Simulation summary

Y2Ni4Ge3Sb (P-4m2) / r²SCAN / reflectivity at 450 nm 41 % / reflectivity at 550 nm 44 % / reflectivity at 633 nm 44 % / reflectivity at 650 nm 46 %
BaAu₆Ge₃ (R3, No. 146) / r²SCAN / reflectivity at 450 nm 57 % / reflectivity at 550 nm 59 % / reflectivity at 633 nm 59 % / reflectivity at 650 nm 58 %
Ta₃Nb₂Ru (Imma, No. 74) / r²SCAN / reflectivity at 450 nm 56 % / reflectivity at 550 nm 58 % / reflectivity at 633 nm 59 % / reflectivity at 650 nm 59 %
La₂Rh₃SnGe₄ (P4̄m2, No. 115) / r²SCAN / reflectivity at 450 nm 45 % / reflectivity at 550 nm 47 % / reflectivity at 633 nm 48 % / reflectivity at 650 nm 49 %
Sc3Pt4Ga4 (Immm) / r²SCAN / reflectivity at 450 nm 52 % / reflectivity at 550 nm 54 % / reflectivity at 633 nm 52 % / reflectivity at 650 nm 53 %
Y3RuGa3Sn2 (P-62m) / r²SCAN / reflectivity at 450 nm 55 % / reflectivity at 550 nm 49 % / reflectivity at 633 nm 46 % / reflectivity at 650 nm 46 %
Mg₅RuZn₆ (Cmmm, No. 65) / r²SCAN / reflectivity at 450 nm 66 % / reflectivity at 550 nm 65 % / reflectivity at 633 nm 67 % / reflectivity at 650 nm 67 %
PtB (P-3m1) / r²SCAN / reflectivity at 450 nm 49 % / reflectivity at 550 nm 54 % / reflectivity at 633 nm 53 % / reflectivity at 650 nm 53 %
Y₄N₃ (I4/mmm, No. 139) / r²SCAN / reflectivity at 450 nm 28 % / reflectivity at 550 nm 19 % / reflectivity at 633 nm 23 % / reflectivity at 650 nm 22 %
BaPt₂Zn₃ (P6/mmm, No. 191) / r²SCAN / reflectivity at 450 nm 42 % / reflectivity at 550 nm 55 % / reflectivity at 633 nm 65 % / reflectivity at 650 nm 66 %
CaRh₂Zn₃ (P6/mmm, No. 191) / r²SCAN / reflectivity at 450 nm 46 % / reflectivity at 550 nm 54 % / reflectivity at 633 nm 59 % / reflectivity at 650 nm 60 %
CaMgAg₄Zn₂ (R3̄m, No. 166) / r²SCAN / reflectivity at 450 nm 49 % / reflectivity at 550 nm 86 % / reflectivity at 633 nm 89 % / reflectivity at 650 nm 89 %
Sc3FeCo2 (P4/mmm) / r²SCAN / reflectivity at 450 nm 49 % / reflectivity at 550 nm 45 % / reflectivity at 633 nm 42 % / reflectivity at 650 nm 43 %
La₆GeAs₃Cl₂ (C2/m, No. 12) / r²SCAN+rVV10 / reflectivity at 450 nm 30 % / reflectivity at 550 nm 24 % / reflectivity at 633 nm 25 % / reflectivity at 650 nm 25 %
BiSc₄N₂S (P6̄m2, No. 187) / r²SCAN / reflectivity at 450 nm 33 % / reflectivity at 550 nm 49 % / reflectivity at 633 nm 57 % / reflectivity at 650 nm 58 %
SrAg3In4 (P4/mmm) / r²SCAN / reflectivity at 450 nm 70 % / reflectivity at 550 nm 70 % / reflectivity at 633 nm 71 % / reflectivity at 650 nm 74 %
CaZr₃N₄ (P6₃/mmc, No. 194) / r²SCAN / reflectivity at 450 nm 15 % / reflectivity at 550 nm 36 % / reflectivity at 633 nm 83 % / reflectivity at 650 nm 84 %
TaVNi (Imma, No. 74) / r²SCAN / reflectivity at 450 nm 55 % / reflectivity at 550 nm 58 % / reflectivity at 633 nm 59 % / reflectivity at 650 nm 59 %
Sc₂GaN (R3̄m, No. 166) / r²SCAN / reflectivity at 450 nm 40 % / reflectivity at 550 nm 47 % / reflectivity at 633 nm 45 % / reflectivity at 650 nm 45 %
PtCu₃Au₄ (C2/m, No. 12) / r²SCAN / reflectivity at 450 nm 58 % / reflectivity at 550 nm 64 % / reflectivity at 633 nm 66 % / reflectivity at 650 nm 66 %
Y₅CS₄ (I4/mmm, No. 139) / r²SCAN / reflectivity at 450 nm 17 % / reflectivity at 550 nm 31 % / reflectivity at 633 nm 34 % / reflectivity at 650 nm 36 %
Ba₂Pt₃Zn₅ (Ibam, No. 72) / r²SCAN / reflectivity at 450 nm 52 % / reflectivity at 550 nm 59 % / reflectivity at 633 nm 61 % / reflectivity at 650 nm 61 %
ZrTi4Ni (P4/mmm) / r²SCAN / reflectivity at 450 nm 46 % / reflectivity at 550 nm 56 % / reflectivity at 633 nm 64 % / reflectivity at 650 nm 65 %
ordered Mg₂.₇₅Zn₂.₂₅Cu (Cmmm, No. 65) / r²SCAN / reflectivity at 450 nm 82 % / reflectivity at 550 nm 84 % / reflectivity at 633 nm 84 % / reflectivity at 650 nm 83 %